[r2SCAN+rVV10] Q³ α-cristobalite SiO2(101) surface (4.9 SiOH nm⁻²), band of the rock of CH3 bonded to N (the highest in wavenumber of 3 such; 3 modes per cell) at the reacting site after the step Zr-O-H* + Hf(NMe2)4 → Zr-O-Hf(NMe2)3* + HNMe2 (earlier: ZrCl4 binds at O-H and loses Cl as HCl, then H2O replaces the grafted group's Cl with OH, releasing HCl (three times)), computational cell 1.6 nm² in area (remark: the product may have lower forms): weight of the assigned motion in the band = 68 %
[HSE06 on r2SCAN geometries] amorphous In-Ga-Zn oxide (In:Ga:Zn = 2:3:1), In atom (bonded to 5 O at 2.07 to 2.17 Å) (the higher in coupling of 2 such), defect-free, quenched sample 5 (remark: such values missed their lab check, which had only other elements; a learned potential made the glass): ¹¹⁵In NQCC (C_Q) = 156 MHz
[DFT-LDA] wurtzite-structure AlN containing 12.5 at.% lithium and 12.5 at.% phosphorus relative to total cations, stress-free, one Al36Li6P6N48 SQS, homogeneous ferroelectric reversal along the path through the layered-hexagonal nonpolar reference (remark: the same calculation in r2SCAN+rVV10 missed its lab check; real films switch at far lower fields): intrinsic coercive field from the maximum slope of the switching path, forward = 16.7 MV/cm, intrinsic switching field from the maximum slope of the energy path, backward = 26.4 MV/cm
[LAK + Landauer transport] Mg at the Σ7 (321) symmetric tilt boundary with a [-111] tilt axis in bcc molybdenum, replacing Mo, 2.69 solute atoms per nm² (remark: the same calculation in r2SCAN missed its lab check on pure metals' clean boundaries; may not be converged): ΔRA relative to the clean boundary = 0.224 fΩ m², resistance-area product = 1.03 fΩ m², average reflection probability R = 54.0 %, area-normalised Landauer conductance, G/A = 0.5269 ×10¹⁵ S/m²
[DD-r2SCAN] beta-gallium oxide (C2/m, monoclinic), aluminum on the gallium site complexed with a vacancy on the oxygen sublattice, Ga site: 6-fold O coordination, mean distance 2.00 Å, O site: 4-fold Ga coordination, mean distance 2.01 Å, net moment 0 μB (q = +2) and 1 μB (q = +1), metastable geometry for q = +1 (remark: one charge is never the lowest (negative U); it has rearranged away from the named sites; the pair isn't bound at some charges; the host also self-traps holes; such values missed their lab check): vertical emission energy for radiative hole capture at charge state +1 = 3.45 eV
[r2SCAN+rVV10] C-doped tetragonal (P42/nmc) Hf0.5Zr0.5O2 with C on 1.56% of anion sites and charge-compensating O vacancies on 1.56% of O sites, cell and ions relaxed to zero stress, single Hf16Zr16CO62 SQS cell (remark: this method missed its lab check): relative energy with respect to the ferroelectric Pca2_1 phase = 26.0 meV per formula unit
[r2SCAN-D4/SMD//B3LYP-D4 with no outer waters] ligand-exchange reaction [Ag(C3H4N2)(H2O)2]⁺ + C3H4N2 → [Ag(C3H4N2)2]⁺ + 2 H2O in aqueous solution, ligand, in any protonation state: imidazole (remark: the same calculation in ωB97M-V/SMD missed its lab check; the method's mean absolute error on like measurements is 10.1 log units): log10 of the stability constant at 25 °C = 7.4
[r2SCAN + T-matrix and Boltzmann transport] aluminum nitride (AlN), iridium on the aluminum site, 1 × 10^20 defects per cm^3, each with charge -1 and 3 unpaired electrons, no phonon scattering by free carriers (remark: this method missed its lab check on dopants that give free carriers; the defect's scattering is probably a little low; leaves out scattering by the defect's spin or reorientation): mean defect-induced phonon scattering rate at 2 THz = 610 ns⁻¹, mean defect-induced phonon scattering rate at 3 THz = 35 ns⁻¹, mean defect-induced phonon scattering rate at 4 THz = 29 ns⁻¹, mean defect-induced phonon scattering rate at 6 THz = 71 ns⁻¹, mean defect-induced phonon scattering rate at 8 THz = 120 ns⁻¹, mean defect-induced phonon scattering rate at 12 THz = 130 ns⁻¹
[B2GP-PLYP-D3(BJ)//ωB97X-D3(BJ)] gas-phase dissociative ionization of MoCl5(py) forming atomic Cl⁺ and the neutral pyridine adduct MoCl4(py) plus 2 e⁻, py: pyridine (remark: not checked against measurements): thermodynamic energy threshold E_thr at 0 K = 14.92 eV
[ωB97X-D3(BJ)] gas-phase formation of SiClF3 and TiCl3F from SiF4 and TiCl4 via ligand exchange: length of the reacting Si–F bond in the first reactant = 1.57 angstrom, Mayer bond order of the first reactant's reacting silicon–fluorine bond = 1.20, first reactant's Hirshfeld charge on silicon = 0.69 e, R_Ti–Cl (reacting bond in reactant 2) = 2.16 angstrom, Mayer bond order (MBO) of the reactive Ti–Cl bond in the second reactant = 1.20, net atomic charge of Ti in the second reactant from Hirshfeld analysis = 0.42 e
[HSE06 hybrid DFT] missing O atom with N added, near the boundary of amorphous La2O3 on amorphous SiO2, distance from interface 1 into the amorphous La2O3: 1.8 Å (remark: one site in one model; the defect moves or rebonds away from this site; a lower structure may be missing; includes a wider rearrangement of the stack; not checked against measurements): N binding energy at fixed charge state q = +2 (free-atom reference, positive = bound) = 2.48 eV, binding energy of N relative to a free N atom (positive if bound), Fermi level at midgap of amorphous La2O3 = 2.56 eV
[DD-r2SCAN] sinoite (disilicon dinitride oxide), fluorine on the oxygen site complexed with fluorine on the oxygen site, global-minimum configuration found for each charge state (remark: the pair may not be bound; its two charges lie on unlike sites or axes; not checked against measurements): (0/2+) defect level above the top of the valence band = 4.25 eV, rate of change with pressure of ET − EV for the (+2/0) level = -9 meV/GPa, pressure coefficient of the energy separation from the (+2/0) level up to the CBM = 72 meV/GPa
[rev-vdW-DF2] a-HfO2 with 6.7 surface OH sites per nm², band of the skeletal bend at Hf bonded to six O (mixed with the skeletal bend at Hf bonded to Cl and six O; antisymmetric Hf-O stretch of OH bonded to two Hf; one mode per cell) at the reacting site after the step O-H* + O-HfCl3* → (O)2HfCl2* + HCl (earlier: HfCl4 binds at O-H and loses Cl as HCl), computational cell 1.2 nm² in area (remark: such values missed their lab check in r2SCAN+rVV10; one small patch, and a learned potential made the glass; the product may have lower forms; less sure, as it couples to atoms that were held): harmonic frequency = 383 cm⁻¹
[r2SCAN meta-GGA] interstitial H near the interface of nitrided SiO2 on Si0.75Ge0.25(110) strained to Si, host a-SiO2, depth from interface 1: 0.5 Å, bonded neighbors: 1 N at q = +1, 1 Si at q = -1 (remark: one site in one model; shallow levels aren't counted): charge state with the lowest formation energy at every Fermi level in the Si0.75Ge0.25 gap = 1 e
[r2SCAN on r2SCAN+rVV10 geometries] a free-standing (001) film of 6 cation layers cut from monoclinic (P21/c) ZrO2, 2×1 cell, bare, doped with 1 Zn for Zr and 1 O vacancy per 54 Å² cell, dopants in the second cation layer (remark: the same calculation in r2SCAN+rVV10 missed its lab check; the doped film is only metastable with the dopants in the middle): segregation energy from the film center, negative if favorable = -0.597 eV per Zn
[a collision-limit estimate on ωB97M-V//PBE0-D3(BJ)] gas-phase reaction Pt(CO)3(PH3) → Pt(CO)2(PH3) + CO (remark: not checked against measurements): upper-bound log10 k(p→∞) at 200 °C, with k in s⁻¹ = 12.3